Simulation summary

At the r²SCAN level, an O atom (bonded to 1 In and 3 Zn; 2.81 Å from the defect) at an O vacancy holding one H (charge -1; as H on metal; the missing O was bonded to 2 Ga and 1 Zn; nearest metals Ga at 1.4 Å, Ga at 1.4 Å, Zn at 1.9 Å, Ga at 3.8 Å and In at 3.8 Å) in amorphous InGaZnO4 of low density (5.24 g/cm³) (remark: such values missed their lab check; a learned potential made the glass; metals trap two of the electrons, and in HSE06 such forms are almost never as stable as charge +1) shows a ¹⁷O C_Q of 1.02 MHz and an EFG asymmetry parameter η of 0.84.